Calculations on CdZnH4 [Cmmm] with RPBE yield a calculated Eg^dir of 1.556 eV.
In the lab, SiC (cubic, F-43m) shows a smallest direct gap of 6.0 eV (300 K). With GGA-PBEsol, we obtain for 2H-SiC [No. 186] a calculated Eg^dir of 3.848 eV.
With GW (G0W0@PBE), we obtain for PbTiO3 [No. 38] a calculated Eg^dir of 4.327 eV.
With GGA-PBEsol, we obtain for InGa2AlO6 [Cm] (+0.5% biaxial strain in the (100) plane) a calculated Eg^dir of 1.939 eV.
With HSE06@PBE, we obtain for YAlO3 [No. 167] a calculated Eg^dir of 7.011 eV.
In experiments on ZnTe (F-43m), the band gap is 2.3 eV (300 K). Calculations on ZnTe [No. 216] with GW (G0W0@PBE) yield a calculated Eg^dir of 1.741 eV.
With r²SCAN, we obtain for double perovskite Cs2InSbBr6 (biaxially strained by -3% in the (111) plane) a calculated Eg^dir of 0.178 eV.
With DFT-LDA, we obtain for Ge2TeSe [No. 26] (biaxially strained by +2.4% in the (001) plane) a calculated Eg^dir of 0.650 eV.
Calculations on SrCaHf2O6 [No. 121] with DFT-LDA yield a calculated Eg^dir of 4.134 eV.
Calculations on Mg6S3SeTe2 [P3m1] with HSEsol yield a calculated Eg^dir of 2.272 eV.
Calculations on MgI2 [No. 194] with PBEsol+D3(BJ) yield a calculated Eg^dir of 1.673 eV.
Experimentally, unstrained Ga2O3 (β, C2/m) has a smallest direct gap of 4.9 eV (ARPES). With HSE06@PBE, we obtain for Rh2O3(II)-type Ga2O3 (biaxially strained by -1.2% in the (001) plane) a calculated Eg^dir of 4.419 eV.